Computed values

SnMgCu₂Se₄ (I-4, No. 82); DFT-HSE06; computed band gap: 1.00 eV
ordered BeGe₀.₅Si₀.₅N₂ (I-4, No. 82); r2SCAN+rVV10; computed band gap: 4.00 eV
Zn3MnSe4 (P-43m); DFT-HSE06; computed band gap: 2.41 eV
SrCl₂·6H₂O (P321, No. 150); r2SCAN+rVV10; computed band gap: 5.54 eV